Computed values

O4TiW in Cmmm by vdW-DF-C09 -> density of states within about 0.2 eV of the Fermi energy 0.587 states/eV per atom
Al4Ni3Pt in P4/mmm by DFT-LDA -> density of states within about 0.4 eV of the Fermi energy 0.411 states/eV per atom
vacancy-ordered double perovskite Rb2PdCl6 in Fm-3m, (111) surface, 22.7 Å film by SCAN -> calculated E_g 1.6 eV
Cd2HgZnS2Se2 in Aem2 by r2SCAN meta-GGA -> atomic volume 26 Å³ per atom
ordered Sn0.5Ge0.25Si0.25 in R3m by MACE-MPA-0 (machine-learned potential) -> bulk modulus K 62 GPa
ordered In0.5Ga0.5Sb in P3m1, (11-20) facet, 8.9 Å thin film by HSEsol -> electron affinity χ 3.7 eV
rock-salt AsSc, Cu_i⁰ center, supercell size: 32 atoms by DFT-LDA -> density of states within about 0.4 eV of the Fermi energy 0.191 states/eV per atom
BaSeS3 in P21/m, (100) surface, 10.9 Å film by DFT (PBEsol) -> average distance from each atom to its closest neighbor 2.395 angstrom, film thickness measured between the outermost atomic centers 9.018 angstrom, separation of the closest pair of atoms 2.176 angstrom
chalcopyrite As2MgSi, H_i⁰ center, supercell size: 32 atoms by DFT (PBE) -> largest displacement magnitude among host-lattice atoms 0.234 angstrom
CuKS2 in Cmcm, (100) facet, 13.5 Å thin film by DFT (PBEsol) -> calculated direct gap E_g,dir 0.460 eV
As2In7P5 in R3m, Sn_P center (site 5 of 5), 6.67% Sn doping by DFT (PBE) (remark: doubtful) -> net spin magnetic moment per cell 0.415 μ_B, maximum atom-resolved spin moment 0.051 μ_B
As2B5P3 in Imm2, Se_P center (site 2 of 2), 1 out of 9 by DFT-LDA (remark: doubtful: it includes the strain energy of another functional's geometry) -> ΔE_sub 2.3 eV
delafossite CuLaO2 in R-3m, (11-20) facet, 7.7 Å thin film by r2SCAN meta-GGA -> surface energy σ 0.8 J m⁻²
NbWSi4 in P21/m, (010) surface, 6.9 Å film by DFT (PBEsol) -> average distance from each atom to its closest neighbor 2.562 angstrom, film thickness measured between the outermost atomic centers 4.681 angstrom, separation of the closest pair of atoms 2.492 angstrom
rutile GeO2, (001) facet, 4.3 Å thin film by PET-MAD-S 1.6 (machine-learned potential) -> surface energy σ 2.5 J m⁻²
B31 NiSi, (100) facet, 10.2 Å thin film by AM05 (remark: doubtful: it includes the strain energy of another functional's geometry) -> surface energy σ 2.6 J m⁻²
Ge2PbSi in P1, V_Ge⁰ center (site 3 of 4), supercell size: 32 atoms by DFT (PBE) (remark: doubtful: it relaxed to a cell whose proportions differ from the given one's by over 8%) -> density of states within about 0.4 eV of the Fermi energy 0.279 states/eV per atom
MgSiN2 in R3m, C substituting for N (4-fold site), 12.5% C by HSEsol -> calculated E_gap (HOMO-LUMO) 0.000 eV, net spin magnetic moment per cell 0.998 μ_B, maximum atom-resolved spin moment 0.395 μ_B
S5SeSn3 in P3m1 by PBE+D3(BJ) -> formation energy -0.5 eV/atom
YRu2Si2 in I4/mmm, Ce substituting for Y, 1 in 5 by r²SCAN+SOC -> density of states within about 0.4 eV of the Fermi energy 0.634 states/eV per atom
B2Ru in Pmmn, (100) facet, 14.2 Å thin film by DFT (PBE) (remark: doubtful: it includes the strain energy of another functional's geometry) -> surface energy σ 2.6 J m⁻²
CSi3 in P3m1, V_Si⁰ center (site 1 of 9), C-rich limit, 36-atom supercell by DFT (PBEsol) -> E_form -0.8 eV
AlMg4Sb in R-3m, (11-20) facet, 7.0 Å thin film by DFT-LDA (remark: doubtful: it includes the strain energy of another functional's geometry) -> surface energy σ 0.7 J m⁻²
Ge2Si4W3 in C2/m, (110) facet, 7.6 Å thin film by DFT-LDA -> calculated E_g 0.0 eV